First-principles data

Within HSE06+D3, Au2Ga2SSe3 (Pm, #6) is found to have a computed band gap of 1.67 eV.